Computed values

We ran DFT (LDA) on Pb substituting for Sn in TaNbSn4 in I4/mcm (1 in 16) and found that its average DOS within approximately ±0.4 eV of the Fermi level is 0.600 states/eV per atom.
When yttrium-site tantalum (TaY) in cubic YPd7 in Fm-3m, no. 225 (1 out of 4) is calculated with hybrid DFT (HSE06) (remark: doubtful), the average DOS within approximately ±0.4 eV of the Fermi level is 0.681 states/eV per atom.
We ran DFT (r2SCAN) on a neutral iridium vacancy (Vac_{Ir}) in tetragonal VIr2Co in P4/mmm, no. 123 (32 atoms/cell) and found that its average DOS within approximately ±0.4 eV of the Fermi level is 0.725 states/eV per atom.
We ran rev-vdW-DF2 on a neutral palladium vacancy (VPd) (site 2 of 2) in tetragonal TiPd3 in I4/mmm, no. 139 (32 atoms/cell) and found that its average DOS within approximately ±0.4 eV of the Fermi level is 0.657 states/eV per atom.